Calculated properties

Formula, Space group, Case, Theory, Remark, Result
wurtzite AlN with Mg on 8.33% of the cation sites and Zr on 8.33% of the cation sites, -, "(0001) film at -3% biaxial strain, one quasi-random Al40Mg4Zr4N48 cell, single domain", r²SCAN+rVV10, -, "e33 (clamped-ion) -0.62 C/m2; e33, ionic part 1.91 C/m2; clamped-ion elastic stiffness constant c33 486 GPa"
gas-phase dissociative ionization e⁻ + Al(MeCp)Me2 → Al(MeCp)Me + CH3⁺ + 2 e⁻, -, -, ωB97M-V//ωB97X-D3(BJ), not checked against measurements, 0 K thermochemical threshold energy 13.13 eV
La-doped wurtzite Al0.75Sc0.25N with La on 16.7% of cation sites, -, "zero stress, one Al28Sc12La8N48 special quasirandom structure (SQS), single-domain", HSE06 hybrid DFT, not checked against measurements, stiffness tensor element c11 225 GPa; stiffness tensor element c12 126 GPa; stiffness tensor element c13 114 GPa; stiffness tensor element c33 213 GPa; stiffness tensor element c44 69 GPa
baddeleyite-type HfO2, -, "O_i-O_i, charge +1, at a 3-fold site of O, C1 symmetry, local vibrational mode: the highest of 2", r2SCAN meta-GGA, -, fraction of the mode's kinetic energy on one O atom 1.40 Å from the defect O atom 0.28; share of the mode's kinetic energy (on the defect's O with the longer distance to its nearest O) 0.25; fraction of the mode's kinetic energy on one O atom 1.48 Å from the defect O atom 0.24; share of the mode's kinetic energy (on the defect's O with the shorter distance to its nearest O) 0.21
In-site W near the a-Al2O3/a-In3GaZn2O8 interface, -, distance from interface 1 into the amorphous In3GaZn2O8: 2.5 Å, TASK, one site in one model; the glass itself may hold the carrier; the same calculation in HSE06 missed its lab check, (+3/+2) charge transition level above the VBM of amorphous In3GaZn2O8 1.66 eV
"La-doped t-ZrO2 (P42/nmc) with 6.25% cation substitution, 1.56% charge-compensating and 1.56% uncompensated O vacancies per O site", -, "σ = 0, single SQS configuration, Zr30La2O62", r²SCAN+rVV10, -, volume per cation site 34.20 Å3
Ta4N5, I4/m, Cu_i center, RPBE on r²SCAN geometries, not checked against measurements, impurity formation energy of Cu with μ_Cu = E_bulk(Cu) 2.72 eV
"magnesium- and titanium-codoped wurtzite Al0.67Sc0.33N, with 8.33% and 8.33% of cation sites occupied, respectively", -, "zero stress, one Al24Sc16Ti4Mg4N48 special quasirandom structure (SQS), single-domain", DFT (PBEsol), "the same calculation in r2SCAN+rVV10 missed its lab check; uncertain, as one strain is very soft; functionals disagree widely", piezoelectric strain coefficient d33 416.5 pm/V